First-principles data

- orthorhombic ordered In0.5Al0.5As0.5P0.5 (Pmm2, No. 25): LAK theoretical direct band gap 1.822 eV
- V2NbMoO8 (Cmmm), -0.8% uniaxial strain along [001]: GGA-PBEsol a 6.597 Å, lattice parameter b 6.726 Å, unit cell dimension c 5.659 Å, density 5.538 g cm⁻³, average nearest-neighbour interatomic distance 1.939 Å, smallest first-neighbour distance of vanadium 1.926 Å
- Li4CoAuIn2 (R3m), on the lattice of Li4CoCuIn2: RPBE density of states N(E) averaged over approximately EF ± 0.2 eV 0.483 states/eV per atom
- hexagonal Zr6FeTe2 (P-62m, No. 189), applied [0001]–[11-20] shear of +1.5%: SevenNet-l3i5 (machine-learned potential) strain energy Es 0.660 meV per atom, shearing stress 0.657 GPa
- YbMg2SbBi (P3m1): SCAN conduction-band effective mass 0.25 m0
- hexagonal LiCo6P4 (P-6m2, No. 187): GGA-PBEsol atomic volume 11.0 Å³/atom
- tetragonal cadmium fluoride (P4_2/mnm, No. 136): HSE06@PBE theoretical bandgap energy 4.82 eV [measured: CdF2 (cubic fluorite, Fm-3m): band gap = 8.0 eV]
- Cd4SeTe3 (P-4m2): GGA-PBEsol theoretical bandgap energy 0.52 eV
- trigonal BiGa2N3 (P3m1, No. 156): r²SCAN atomic volume 14.1 Å³/atom
- ScNbO4 (P21): GGA-PBEsol average distance from the Sc site to its 7 nearest neighbors 2.150 Å
- tetragonal YGaAl2N4 (P-42m, No. 111), [001] axis strained uniaxially by -0.5%: GGA-PBEsol conduction-band effective mass 0.23 m0
- tetragonal LiZn2Al2 (P4/nmm, No. 129): GGA-PBE (remark: doubtful) density of states N(E) averaged over approximately EF ± 0.2 eV 0.314 states/eV per atom